With r2SCAN+SOC, we obtain for the neutral aluminum vacancy (V_Al) (next to 8 Cu) in trigonal RuNiCu₈Al₂ intermetallic [No. 156] (36 atoms per supercell) a density of states N(E) averaged over approximately EF ± 0.4 eV of 0.539 states/eV per atom.
Calculations on the (11-20) surface of Be6NiZn [R-3m] (3.7 Å film) with HSE06 yield an electron work function of 4.99 eV.